{"compound": "beryllium zinc cadmium selenide (Be4ZnCdSe6)", "space_group": "P1", "method": "PBEsol+D3(BJ)", "volume [Å³/atom]": 18.7}